Simulation summary

r²SCAN gives a Zn atom (bonded to 4 O; 3.81 Å from the defect) at an O vacancy holding one H (charge +1; as H on metal; the missing O was bonded to 4 Zn; nearest metals Zn at 1.6 Å, Zn at 2.0 Å, Zn at 2.1 Å, Zn at 2.9 Å and Zn at 3.5 Å) in amorphous oxide of Ga and Zn in the atomic ratio 1:5 (remark: not checked against measurements; a learned potential made the glass; without the cell's charged background, about 0.2 eV higher per unit of positive charge; with the core hole its sign may differ) an initial-state Zn 1s binding-energy shift (relative to its element's mean in the defect-free film) of -0.16 eV and an initial-state Zn 1s binding-energy shift (relative to the same atom without the defect) of -0.15 eV.